1. HgCdS2 (P3m1, no. 156): SevenNet-l3i5+D3(BJ) (machine-learned potential) Voigt–Reuss–Hill shear modulus 12.37 GPa, VRH Young's modulus 34.63 GPa, c11 75.09 GPa, c12 52.46 GPa, c13 43.98 GPa, c33 83.89 GPa
2. Zn2Cd4Se3Te3 (P3m1, no. 156): PET-OMAD-S (machine-learned potential) Voigt–Reuss–Hill shear modulus 16.22 GPa, VRH Young's modulus 43.63 GPa, c11 67.27 GPa, c12 37.62 GPa, c13 31.43 GPa, c33 87.26 GPa
3. ScGaAl2O6 (R3): MACE-MPA-0 (machine-learned potential) Voigt–Reuss–Hill shear modulus 98.56 GPa, VRH Young's modulus 254.0 GPa, c11 364.7 GPa, c12 156.6 GPa, c13 112.6 GPa, c33 319.9 GPa
4. NaCuI2O6 (Pc): MACE-MPA-0 (machine-learned potential) Voigt–Reuss–Hill shear modulus 9.80 GPa, VRH Young's modulus 25.10 GPa, Poisson's ratio (Voigt–Reuss–Hill average) 0.280, polycrystalline longitudinal elastic wave velocity vl 2.909 km/s, isotropic aggregate VS 1.608 km/s, Debye characteristic temperature from elastic data 199.5 K